Compound & Symmetry & System & Theory & Surface formation energy [J/m²] \\
\hline
Nb4CN2 (100) & I4/mmm, #139 & 11.1 Å film & PBE & 1.6 \\